Crystal  Space group  Case  Theory  Remark  Total spin population on the H atoms [electrons]  Total spin population on the Hf atoms [electrons]  Total spin population on the O atoms [electrons]  Total spin population on the Ti atoms [electrons]
HfO2  Pca21  Ti on Hf's site next to interstitial H, charge -2, spin 1/2, about C1 symmetry  PBEsol on HSE06 geometries  the electron may be partly the host's own  0.01  0.04  0.08  0.87